crystal & symmetry & case & theory & remark & result & measured \\
\hline
Y2BC2 & I4/mmm & - & PBEsol & - & bulk resistivity at room temperature 29.9 uOhm cm & - \\
cubic diamond (C) & - & - & r²SCAN+rVV10 & - & shear modulus 550 GPa; Young's modulus 1175 GPa & shear modulus = 535 GPa (diamond, isotropic average), Young's modulus = 1000 GPa (diamond) \\
La4O4Se2S & Amm2 & - & r²SCAN+rVV10 & - & incompressibility 86 GPa & - \\
ZnSc2S4 & Fd-3m & (111) surface & r²SCAN+rVV10 & - & surface formation energy 0.97 J/m^2 & - \\
Ba2Ge2Te5 & Pna21 & - & HSE06 & - & ΔH_f -1.00 eV per atom & - \\
CaGd2Te4 & P2/m & - & r²SCAN+rVV10 & without scattering by spins & κ_L along a at 300 K (BTE, r2SCAN) 3.11 W m-1 K-1; κ_L along b at 300 K (r2SCAN, phonon BTE) 4.05 W m-1 K-1; c-axis lattice thermal conductivity at 300 K from the Boltzmann transport equation with r2SCAN 2.44 W m-1 K-1; lattice contribution to the thermal conductivity at 300 K (directional average, single isotope per element, r2SCAN + BTE) 3.15 W m-1 K-1; lattice thermal conductivity along the most conductive direction at 300 K (BTE, r2SCAN) 4.05 W m-1 K-1 & - \\
Ba2TaO4 & I4/mmm & temperature: 300 & self-consistent phonons (a learned potential corrected by r²SCAN, on DFT's structure as the potential relaxed it when warm) & - & lowest static phonon frequency in the supercell at 300 K (SCPH, r2SCAN-corrected potential) 27 1/cm; static frequency of the softest cell-doubling mode at 300 K (SCPH, r2SCAN-corrected potential) 42 1/cm; static ω(Γ) of the lowest optical branch at T = 300 K (SCPH, ML potential corrected to r2SCAN) 90 1/cm; degree of anharmonicity at 300 K with zero-point vibrations included (SCPH, ML potential corrected to r2SCAN) 0.23; SCPH volume V at T = 300 K with an interatomic potential corrected to the r2SCAN level 16.17 Å^3/atom; vibrational free energy F_vib at T = 300 K (SCPH, r²SCAN-corrected ML potential) 7.6 meV per atom & - \\
Zr3Ti2Ga3 & P63/mcm & - & r²SCAN & - & shear modulus 76 GPa; Young's modulus 188 GPa & - \\